Computed values

Pca2_1 HfO<sub>2</sub> (100) slab in vacuum (6 cation layers), bulk P along [001], HCl surface density of 1 per 25 Å² on each of the two faces by r2SCAN on r2SCAN+rVV10 geometries (remark: not checked against measurements; the bare film is only metastable) => E<sub>ads</sub> per HCl on the clean slab (negative if exothermic) -1.529 eV
Pca2_1 ZrO<sub>2</sub> (011) slab in vacuum (8 cation layers), bulk P along [001], H<sub>2</sub>O surface density of 3 per 38 Å² on each of the two faces by r2SCAN on r2SCAN+rVV10 geometries (remark: the same calculation in r2SCAN+rVV10 missed its lab check; includes the effect of the field from its faces' net charge; the bare film is only metastable) => E<sub>ads</sub> per H<sub>2</sub>O on the clean slab (negative if exothermic) -1.348 eV
free-standing Hf<sub>0.5</sub>Zr<sub>0.5</sub>O<sub>2</sub> slab (parent phase: tetragonal P42/nmc, orientation: (001), cation layers: 4), orientation given in the axes of a 3.6 × 3.6 × 5.2 Å cell, Hf planes alternating with Zr planes, 2 H<sub>2</sub>O per surface, in-plane cell area 26 Å² by HSE06 on r2SCAN+rVV10 geometries (remark: the same calculation in r2SCAN+rVV10 missed its lab check; the bare film is only metastable; it may have no barrier to the lower form; only metastable) => E<sub>ads</sub> per H<sub>2</sub>O on the clean slab (negative if exothermic) -0.931 eV